| compound | space group | theory | lowest optical phonon at Γ (negative if imaginary) by a learned potential [cm⁻¹] | highest phonon at Γ without the LO shift by a learned potential [cm⁻¹] | lowest phonon among the waves that double the cell (negative if imaginary) by a learned potential [cm⁻¹] | most imaginary phonon (negative, or 0 if there is none) by a learned potential [cm⁻¹] | top of the phonon spectrum by a learned potential [cm⁻¹] | mean phonon frequency by a learned potential [cm⁻¹] |
|---|---|---|---|---|---|---|---|---|
| Ti2V2C3 | R-3m | a learned potential, harmonic, on a structure that the potential relaxed and DFT didn't | 126 | 720 | 58 | 0 | 738 | 436 |
| rhombohedral Al2CS | R-3m, No. 166 | a learned potential, harmonic, on a structure that the potential relaxed and DFT didn't | 97 | 880 | 22 | 0 | 912 | 409 |
| BaRh2Ge4S6 | Pbca | a learned potential, harmonic, on a structure that the potential relaxed and DFT didn't | 24 | 427 | 15 | 0 | 429 | 222 |
| trigonal BaCa2P2 | P-3m1, No. 164 | a learned potential, harmonic, on a structure that the potential relaxed and DFT didn't | 91 | 259 | 55 | 0 | 321 | 173 |